PBE+D3 predicts that the (10-10) surface of SiAl2 in P-3m1 (12.3 Å film) (remark: doubtful: it includes the strain energy of another functional's geometry) has a surface energy per unit area of 1.15 J/m2.
LDA predicts that a neutral Se-on-Pd antisite defect in orthorhombic palladium diselenide (24-site supercell, μ_Pd at the Pd-rich limit) (remark: doubtful: it includes the strain energy of another functional's geometry) has a ΔE_f of 1.56 eV.
PW91 predicts that InGa2Al3As2P4 in P1 (remark: doubtful: it includes the strain energy of another functional's geometry) has an alloy formation enthalpy from the Cm parent compounds InGa2Al3P6 and InGa2Al3As6 of 5.919 meV/atom.
PBEsol predicts that the (100) surface of In2GaAs3 in I-4m2 (4.2 Å film) has a surface energy per unit area of 0.48 J/m2.
PBEsol gives Ag3In in P-6m2 (remark: doubtful) a DOS near E_F (about ±0.4 eV) of 0.305 states/eV per atom.
rigid-ion Morse (force field) predicts that Zr2TiSi3O12 in P2 has a volume of 15.6 Å3/atom.
r2SCAN gives Al2Cl5F in I4/mmm a theoretical density of 2.329 g/cm3, a ⟨d_NN⟩ of 2.144 Å, a lattice parameter a of 6.602 Å, a c lattice constant of 8.185 Å, an average distance from F to its 2 nearest neighbors of 1.845 Å and an average distance from Cl to its 2 nearest neighbors of 2.324 Å.
PET-MAD-S 1.6 (machine-learned potential) gives ordered Ge0.3Si0.7 in Cm an isotropic shear modulus μ (Hill approximation) of 51.45 GPa, a Young's modulus (Voigt–Reuss–Hill average) of 127.7 GPa, a ν_VRH of 0.240 and an empirical-model Hv of 7.769 GPa.
PBEsol gives Nb replacing Mo in KMo3S3 in P63/m (on 1 of 12 sublattice sites) a lattice parameter a of 8.751 Å, a c lattice constant of 4.400 Å, a mean dopant–neighbour distance over the 10 closest atoms of 2.647 Å and a per-atom volume change ΔV/V_0 of 0.453 %.
MACE-MPA-0 (machine-learned potential) predicts that the (001) facet of PtCu4 in Immm (t_film = 13.2 Å) has a surface energy per unit area of 1.62 J/m2.
PBE gives a (001) surface slab of TaAl12 (thickness: approx. 8 Å) (remark: doubtful) a DOS near E_F (about ±0.2 eV) of 0.404 states/eV per atom.
rVV10 gives the neutral B self-interstitial in boron nitride (BN) in P-6m2 (48-site supercell, μ_N at the N-rich limit) a ΔE_f of 8.69 eV.
AM05 gives Ga2AlInO6 in R3 (remark: doubtful: it includes the strain energy of another functional's geometry) an alloy formation enthalpy from the R32 parent compounds GaAlO3 and GaInO3 of 4.509 meV/atom.
r2SCAN gives the neutral Hf vacancy (site 1 of 2) in Hf2TiN3 in C2/m (supercell of 36 atoms) a DOS near E_F (about ±0.4 eV) of 0.325 states/eV per atom.
PET-OMat-S (machine-learned potential) gives the (111) facet of fcc palladium (t_film = 15.7 Å) a surface energy per unit area of 1.27 J/m2. In experiments on Pd (fcc, Fm-3m), the mean surface energy is 2.1 J/m².
r2SCAN gives the (111) facet of fcc gold (t_film = 14.4 Å) a DOS near E_F (about ±0.2 eV) of 0.281 states/eV per atom.